DFT results

HSE06 hybrid DFT gives Hf on Si's site near the interface of monoclinic HfO2(001) on amorphous SiO2 (1.6 Å into the amorphous SiO2 from interface 2, at a site bonded to 4 O) (remark: one site in one model; this method missed its lab check) an A<sub>iso</sub>(177Hf) of the atom with the highest spin population, q = -1 of 476.4 MHz.